At the r2SCAN level, the (010) surface of CdZn3S3Se (Cm) (3.9 Å film) shows a valence band maximum below the vacuum level of 6.44 eV.

At the PBEsol level, a S atom occupying a Se lattice site (3-fold site) in Pt4CuSe8 (R-3m) (1-in-16 replacement) shows a ΔE_sub of -0.01 eV.

According to PBEsol, Y8C3N (R-3m) has a formation enthalpy of -0.56 eV atom⁻¹.

According to TM, a slab cut parallel to the (110) plane of Nb4VC5 (roughly 9 Å in thickness, corresponding to a {321} face of the cubic parent) has a vacuum work function of 3.59 eV.

At the BEEF-vdW level, a slab cut parallel to the (0001) plane of RuIr2Co2 (approximately 10 Å thick, indexed in the ordered unit cell, with Cu on the outermost Ir sites) shows a computed band gap of 0.00 eV.

According to r2SCAN, the (100) surface plane of Mg2Pd2In3 (C2/m) (9.1-Å-thick slab) has a γ_surf of 0.91 J/m2.

At the mBEEF level, a 2D form of BiAsSe3 (R3m) (2-layer stack) (remark: doubtful) shows an electron affinity of 5.19 eV.

According to optB88-vdW, a neutral W-on-Mo antisite (site 2 of 2) in NbWMo2Se8 (Cm) (24-atom cell, from the pure elements) (remark: doubtful: it includes the strain energy of another functional's geometry) has an E_form of 0.35 eV.

According to r²SCAN+D3(BJ), ordered Sn0.4Ge0.3Si0.3 (Imm2) has a formation enthalpy of 0.12 eV atom⁻¹.

According to r2SCAN, the (100) surface plane of Zr3N2 (Immm) (9.8-Å-thick slab) has a γ_surf of 2.63 J/m2.

According to r2SCAN, the (001) surface plane of BiO2 (C2/c) (9.3-Å-thick slab) has a vacuum work function of 6.64 eV.

According to PBEsol, neutral antisite Ir on the Mn sublattice in IrMnO4 (I41md) (supercell of 24 atoms) has a N(E) within ~0.4 eV of EF of 0.451 states/eV per atom, a spin polarization P close to the Fermi level of -1.60 %, a net μ_spin per cell of 2.067 μ_B and a maximum atom-resolved spin moment of 2.233 μ_B.

According to PBEsol, a (101) film of CuInSn (about 11 Å thick ({111} on the underlying cubic axes), with Pd for the outermost In) has a vacuum work function of 4.39 eV.

According to PBEsol+DMFT, inverse Heusler Mn2CoGe has a maximum long-time d-shell magnetic moment in the paramagnetic phase of 2.793 μ_B and a largest instantaneous d-electron local moment of 3.113 μ_B.

According to PBEsol, a neutral vanadium vacancy (site 2 of 2) in monoclinic V6C5 (C2/m) (supercell of 33 atoms) has a N(E) within ~0.4 eV of EF of 0.426 states/eV per atom.

At the r²SCAN+SOC level, a Pb atom occupying a Ti lattice site in Ti2AlN MAX phase (1-in-16 replacement) (remark: doubtful: it includes the strain energy of another functional's geometry) shows a ΔE_sub of 5.16 eV.

At the r2SCAN level, a F atom occupying an O lattice site in CaLa2CrO6 (R-3) (1-in-18 replacement) shows a spin polarization P close to the Fermi level of 100 %, a net μ_spin per cell of 7 μ_B and a maximum atom-resolved spin moment of 2.170 μ_B.

At the r²SCAN+D3(BJ) level, I substituting for Se (next to 3 Hf) in Hf2ZrS4Se2 (P3m1) (1 in 8) shows a ΔE_sub of 0.63 eV.

At the PBEsol level, neutral antisite Fe on the Mg sublattice in Mg2FeO4 (Fddd) (supercell of 28 atoms) (remark: doubtful: it relaxed to a cell whose proportions differ from the given one's by over 8%) shows a N(E) within ~0.4 eV of EF of 0.394 states/eV per atom, a spin polarization P close to the Fermi level of 47.84 %, a net μ_spin per cell of 20.22 μ_B and a maximum atom-resolved spin moment of 3.437 μ_B.

At the HSE06 level, the neutral O self-interstitial in MgCrO4 (C2/m) (24-site supercell, all Δμ = 0 relative to the elemental phases) shows an E_form of 1.92 eV.

According to WC, RhPt2Zn (I4/mmm) has a N(E) within ~0.2 eV of EF of 1.293 states/eV per atom, a mean Fermi velocity ⟨vF⟩ of 2.177 10⁵ m/s and a maximum atom-resolved spin moment of 0.000 μ_B.

According to TM, a 2D form of HfSn3S4Se4 (Cm) (1 layer thick) (remark: doubtful: it includes the strain energy of another functional's geometry) has a formation enthalpy of -0.69 eV atom⁻¹.

According to WC, the (001) surface plane of Nb2Mo (I4/mmm) (9.7-Å-thick slab) (remark: doubtful: it includes the strain energy of another functional's geometry) has a γ_surf of 2.84 J/m2.

According to HISS, a N atom occupying an O lattice site in BaSrHfNbO6 (F-43m) (1-in-24 replacement) has a N(E) within ~0.4 eV of EF of 0.183 states/eV per atom.